Computed values

## a-SiOC (9 at.% C, H-free, Si42C10O64 supercell), one Kr atom, guest at the saddle point in one glass model's migration bottleneck, inside a ring with 7 Si and 7 O members, centred 2.28 Å from the nearest atom before gas insertion, tightest contact Kr to O 2.65 Å
r2SCAN+rVV10 results
remark: the glass is a bond-switching model
net atomic charge on Kr (Bader): 0.02 e
maximum host-atom displacement: 0.41 Å
glass deformation energy E_def: 0.62 eV

## amorphous SiBCN with 8 at.% H (Si28B24N54C8H10 model), one Kr atom, most stable site in a single supercell, center 3.08 Å from the nearest unperturbed host atom, shortest guest–host distance d(Kr–H) = 3.08 Å, static
r2SCAN+rVV10 results
remark: the glass is a bond-switching model
net atomic charge on Kr (Bader): 0.00 e
maximum host-atom displacement: 0.01 Å
glass deformation energy E_def: 0.00 eV

## Si3N4 in the amorphous state, one Kr atom, most stable site in a single supercell, center 2.24 Å from the nearest unperturbed host atom, shortest guest–host distance d(Kr–N) = 2.58 Å, static
r2SCAN+rVV10 results
remark: a learned potential made the glass
net atomic charge on Kr (Bader): -0.02 e
maximum host-atom displacement: 0.36 Å
glass deformation energy E_def: 0.73 eV

## Si2N2O in the amorphous state, one Kr atom, most stable site in a single supercell, center 2.68 Å from the nearest unperturbed host atom, shortest guest–host distance d(Kr–N) = 2.81 Å, static
r2SCAN+rVV10 results
remark: a learned potential made the glass; bonds of the glass change; counted from a lower form of the glass
net atomic charge on Kr (Bader): 0.00 e
maximum host-atom displacement: 1.34 Å
glass deformation energy E_def: 0.15 eV